First-principles data

[LDA] t-HfO2 (P42/nmc), epitaxially strained to the (001) plane of the polar phase at -3% biaxial strain, in its own lowest-energy orientation (remark: the same calculation in r2SCAN+rVV10 missed its lab check): energy relative to the polar Pca21 film = 32.7 meV per formula unit